DFT results

Task: estimate the r2SCAN+rVV10 result for a C atom (in C9H24N3Zr; bonded to 3 H and N; 3.3 Å above the adsorbate-free surface's top heavy atom) of the adsorbed product of the step O-H* + Zr(NEtMe)4 → O-Zr(NEtMe)3* + HNEtMe on (101)-oriented α-cristobalite SiO$_2$ with a single-silanol surface concentration of 4.9 × 10¹⁴ cm⁻² (coverage 0.61 per nm²) (remark: the product may have lower forms).
Answer: bond length C-H 1.10 Å and bond length C-N 1.45 Å